Calculated properties

Sn2GaY5 (space group No. 140) by r2SCAN -> ratio of the second-greatest to the greatest of the three principal plasma energies 0.53, share of sunlight that a flat surface absorbs 53 %, transmittance of daylight through a film 200 nm thick 0.00 %, plasmonic quality −ε1/ε2 at 555 nm 0.00, reflectance at 555 nm 48 %, contrast of the reflectance between polarisations at 555 nm 2 points
CoFe4V(103) surface (space group No. 123) by r2SCAN -> work function 4.80 eV
Hf6CN5 (space group No. 12) by r2SCAN with the coupling to phonons -> Sommerfeld coefficient γ in r2SCAN 11.34 mJ/(mol K²)
Li5AsS4Br2(010) surface (space group No. 38) by r2SCAN+rVV10 -> surface energy 0.30 J/m²